DFT results

With PBEsol+U, we obtain for Gd3GaO (Pm-3m) (-3.6% uniaxial strain along [001]) (remark: not the ground state) a total magnetic moment per atom of 4.37 μB/atom.

With PBEsol+SOC, we obtain for In2MnSc3 (No. 123) (remark: doubtful: the run may have ended in a false, metastable or unconverged electronic or spin state) a total magnetic moment per atom of 0.07 μB/atom.

With r2SCAN meta-GGA, we obtain for ZnGaFe4 (No. 2) a total magnetic moment per atom of 1.62 μB/atom.

Calculations on FeVF6 (No. 148) ((0001) biaxial strain, ε∥ = +2%, ε⊥ = 0) with r2SCAN meta-GGA yield a total magnetic moment per atom of 0.38 μB/atom.

Calculations on CuSiO3 (No. 51) (uniaxial [010] strain of -1.5%) with r²SCAN+D3(BJ) (remark: not the ground state) yield a total magnetic moment per atom of 0.20 μB/atom.

Calculations on CsCl-type CoSi with DFT-LDA yield a total magnetic moment per atom of 0.11 μB/atom.

Calculations on MoBr3 (No. 167) with DFT-LDA (remark: not the ground state; doubtful: a missing or small moment may come from starting with too little spin, or none) yield a total magnetic moment per atom of 0.00 μB/atom.

With HSE06 hybrid DFT, we obtain for L12 Ni3Pt (No. 221) ((110) biaxial strain, ε∥ = +2%, ε⊥ = 0) (remark: doubtful: the cells may be in different spin or electronic states, so their differences needn't come from the stated change) a total magnetic moment per atom of 0.86 μB/atom. Experimentally, unstrained Ni3Pt (Cu3Au type, Pm-3m) has a saturation moment per atom of 0.415 μB (0 K, ordered state).